DFT results

The reaction O-H* + Ru(cymene)(chd) → O-Ru(chd)(cymene·H)* (Ru(cymene)(chd) = (1,3-cyclohexadiene)(p-cymene)ruthenium) on a-WO3 with 4.1 OH/nm² (W native oxide model) (supercell area 1.46 nm², p_gas = 10 Pa) was studied in transition-state theory on r2SCAN+rVV10 (remark: this method missed its lab check on sticking probabilities; a lower path may exist; one patch of a glass that a learned potential made), where its lg(k_rev/s⁻¹), T = 250 °C equals -3.5.
The reaction C5H9O2* + H2 → tBuCOOH + H* at a full inhibitor layer of pivalic acid (bound by tBuCOOH + NH2* → C5H9O2* + NH3; 3.4 per nm²) on a-Si3N4 with 4.3 NH2/nm² and 4.3 NH/nm² (supercell area 1.16 nm², p_gas = 10 Pa) was studied in transition-state theory on ωB97M-V//r2SCAN+rVV10 (remark: r2SCAN+rVV10 missed its lab check on layers' densities and losses; a higher saddle may lie on the way; its edge-sharing tetrahedra may be unusually reactive; one patch of a glass that a learned potential made; the slab has a lower form), where its lg(k_rev/s⁻¹), T = 250 °C equals -4.7 and its log10 of the reaction probability per surface collision at 250 °C equals -23.2.
The reaction Ru(tmm)(CO)3 → Ru(tmm)(CO)2* + CO (Ru(tmm)(CO)3 = tricarbonyl(trimethylenemethane)ruthenium) at a full inhibitor layer of methanesulfonic acid (bound by MeSO3H + OH* → CH3SO3* + H2O; 3.4 per nm²), less one molecule per cell, on amorphous SiO2 with 4.1 OH per nm² (1.45 nm² cell, gas at 10 Pa) was studied in transition-state theory on HSE06-D3(BJ)//r2SCAN+rVV10 (remark: not checked against measurements; a product has no bond to the surface, and might desorb; one patch of a glass that a learned potential made; the slab has a lower form; with estimated vibrations), where its lg(k_rev/s⁻¹), T = 250 °C equals 11.8, its −kB d ln k_des/d(1/T) of the gaseous product at 250 °C equals 0.29 eV and its log10 of the first-order rate constant for desorption of the gaseous product in s⁻¹ at 250 °C equals 12.3.
The reaction [C4H10O3P]H* + Hf(NMe2)4 → [C4H10O3P]Hf(NMe2)3* + HNMe2 (Hf(NMe2)4 = tetrakis(dimethylamido)hafnium) at a full inhibitor layer of butylphosphonic acid (bound by BuPO3H2 → PC4H10O3* + ½ H2; 5.7 per nm²), less one molecule per cell, on clean (0001) surface of ruthenium (supercell area 1.57 nm², p_gas = 10 Pa) was studied in transition-state theory on optB88-vdW//r2SCAN+rVV10 (remark: not checked against measurements; a chelated product may be lower; a lower path may exist; a product has no bond to the surface, and might desorb; an inhibitor lifts off the surface, over an unknown barrier; from a constrained structure, not a true saddle; the reference layer relaxed to a lower form; with estimated vibrations), where its lg(k_rev/s⁻¹), T = 250 °C equals 0.7.
The reaction [C4H9S]* + HfI4 → I* + [C4H9S]HfI3 at a full inhibitor layer of butanethiol (bound by BuSH + OH* → C4H9S* + H2O; 3.3 per nm²) on amorphous HfO2 surface with an OH density of 6.7 nm⁻² (supercell area 1.19 nm², p_gas = 10 Pa) was studied in transition-state theory on HSE06-D3(BJ)//r2SCAN+rVV10 (remark: not checked against measurements; from a constrained structure, not a true saddle; in the adsorbed product the ligand only bridges to the surface; one patch of a glass that a learned potential made; with estimated vibrations), where its lg(k_rev/s⁻¹), T = 250 °C equals 9.1.
Within transition-state theory on r2SCAN+rVV10, the reaction MoCl5 → MoCl4* + Cl* at a full inhibitor layer of pivalic acid (bound by tBuCOOH + OH* → C5H9O2* + H2O; 3.6 per nm²), less one molecule per cell, on amorphous Al2O3 surface with an OH density of 7.2 nm⁻² (supercell area 1.11 nm², p_gas = 10 Pa) (remark: not checked against measurements; a surface atom is drawn up, over an unknown barrier; from a constrained structure, not a true saddle; in the adsorbed product the ligand only bridges to the surface; one patch of a glass that a learned potential made; other bonds change too; the constraint may raise the top; the slab has a lower form; with estimated vibrations) is found to have a lg(k_rev/s⁻¹), T = 400 °C of -2.8.
Within transition-state theory on optB88-vdW//r2SCAN+rVV10, the reaction Hf(NMe2)4 → C8H23HfN4* + H* (by C-H scission; Hf(NMe2)4 = tetrakis(dimethylamido)hafnium) at a full inhibitor layer of thiophene (bound by thiophene → C4H3S* + ½ H2; 4.7 per nm²) on bare Cu(111) (1.48 nm² cell, gas at 10 Pa) (remark: not checked against measurements; a product has no bond to the surface, and might desorb; an unconfirmed saddle; the inhibitors move aside, over an unknown barrier; with estimated vibrations) is found to have a lg(k_rev/s⁻¹), T = 250 °C of 7.2.
Within transition-state theory on optB88-vdW//r2SCAN+rVV10, the reaction Mo(CO)6 → Mo(CO)5* + CO* at a full inhibitor layer of pivalic acid (bound by tBuCOOH → C5H9O* + O* + ½ H2; 2.6 per nm²), less one molecule per cell, on bare Mo(110) (1.54 nm² cell, gas at 10 Pa) (remark: not checked against measurements; with estimated vibrations) is found to have a lg(k_rev/s⁻¹), T = 250 °C of 3.6 and a log10 of the reaction probability per surface collision at 250 °C of 0.0.
The reaction Mo(NtBu)2(NMe2)2 → Mo(NtBu)2(NMe2)* + NMe2* (Mo(NtBu)2(NMe2)2 = bis(tert-butylimido)bis(dimethylamido)molybdenum) at a full inhibitor layer of ethanol (bound by EtOH → C2H5O* + ½ H2; 6.7 per nm²), less one molecule per cell, on bare (100) face of TiN (supercell area 1.78 nm², p_gas = 10 Pa) was studied in transition-state theory on rev-vdW-DF2//r2SCAN+rVV10 (remark: not checked against measurements; a product has no bond to the surface, and might desorb; with estimated vibrations), where its lg(k_rev/s⁻¹), T = 250 °C equals 4.4.
Within transition-state theory on r2SCAN+rVV10, the reaction MoO2(acac)2 → C10H13MoO6* + H* (by C-H scission; MoO2(acac)2 = bis(acetylacetonato)dioxomolybdenum) on bare W(110) (1.48 nm² cell, gas at 10 Pa) (remark: this method missed its lab check on sticking probabilities; other bonds change too) is found to have a lg(k_rev/s⁻¹), T = 250 °C of 3.4 and a log10 of the reaction probability per surface collision at 250 °C of 0.0.
Within transition-state theory on optB88-vdW//r2SCAN+rVV10, the reaction MoO2Cl2 → MoO2Cl* + Cl* on hydroxylated wurtzite ZnO(0001), with 5.6 bridging OH per nm² (1.08 nm² cell, gas at 10 Pa) (remark: r2SCAN+rVV10 missed its lab check on sticking probabilities; a higher saddle may lie on the way; a lower path may exist; other bonds change too; the polar slab has an unscreened field) is found to have a lg(k_rev/s⁻¹), T = 250 °C of 10.5.
The reaction O-H* + HfCp(OMe)3 → O-Hf(C5H5)(OMe)2* + MeOH (HfCp(OMe)3 = (cyclopentadienyl)trimethoxohafnium) on amorphous Ta2O5 surface with an OH density of 4.7 nm⁻² (supercell area 1.27 nm², p_gas = 10 Pa) was studied in transition-state theory on r2SCAN+rVV10 (remark: this method missed its lab check on sticking probabilities; one patch of a glass that a learned potential made; the slab has a lower form; with estimated vibrations), where its lg(k_rev/s⁻¹), T = 250 °C equals 9.5 and its log10 of the reaction probability per surface collision at 250 °C equals 0.0.
Within transition-state theory on ωB97M-V//r2SCAN+rVV10, the reaction O-H* + SiMe2(NMe2)2 → O-SiMe2(NMe2)* + HNMe2 (SiMe2(NMe2)2 = bis(dimethylamino)dimethylsilane) on hydroxylated (-111) surface of monoclinic ZrO2, with 4.5 bridging OH groups per nm² (supercell area 1.33 nm², p_gas = 10 Pa) (remark: r2SCAN+rVV10 missed its lab check on sticking probabilities) is found to have a lg(k_rev/s⁻¹), T = 250 °C of -3.4 and a log10 of the reaction probability per surface collision at 250 °C of -3.2.
The reaction HfCl4 → HfCl3* + Cl* at a full inhibitor layer of ethanol (bound by EtOH + OH* → C2H5O* + H2O; 5.6 per nm²), less one molecule per cell, on Cu2O(100) with a bridging OH density of 5.6 nm⁻², as a model of the native oxide on Cu (supercell area 1.43 nm², p_gas = 10 Pa) was studied in transition-state theory on rev-vdW-DF2//r2SCAN+rVV10 (remark: not checked against measurements; a higher saddle may lie on the way; a product has no bond to the surface, and might desorb; with estimated vibrations), where its lg(k_rev/s⁻¹), T = 250 °C equals 2.5.